amorphous HfO2 with 6.7 OH per nm², reaction O-H* + Si(nPr)Cl3 → O-Si(nPr)Cl2* + HCl (Si(nPr)Cl3 = trichloro(propyl)silane), 1.19 nm² cell, gas at 10 Pa | transition-state theory on optB88-vdW//r2SCAN+rVV10 (remark: r2SCAN+rVV10 missed its lab check on sticking probabilities; a higher saddle may lie on the way; one patch of a glass that a learned potential made; other bonds change too; the saddle may be that of another motion) | log10 of the back-reaction rate constant in s⁻¹ at 250 °C: 4.6 | base-10 logarithm of the reactive sticking coefficient, 250 °C: -1.2